Crystal  Space group  System  Theory  Remark  Result
4H-SiC  P63mc  Al interstitial, 4H, q = +1, n_def = 1×10²⁰ cm⁻³, without phonon-carrier scattering, isotropic average  PBEsol (partly with r2SCAN force constants) + T-matrix and Boltzmann transport  the same calculation in r2SCAN missed its lab check on dopants that give free carriers; the defect's scattering is probably a little low; from a small supercell, whose images affect the defect strongly  LTC at room temperature with the defect modelled as massless and altering only the interatomic force constants 190 W/m·K
beta-Ga2O3  -  vanadium-on-Ga substitution, octahedral Ga site, +2 charge state, free-carrier scattering neglected, defect concentration 1×10²⁰ cm⁻³, directionally averaged  r2SCAN + T-matrix and Boltzmann transport  this method missed its lab check on dopants that give free carriers; the defect's scattering is probably a little low; the change in the bonds probably reaches beyond the atoms calculated  lattice thermal conductivity at room temperature with defect scattering from force-constant changes only 15.0 W/m·K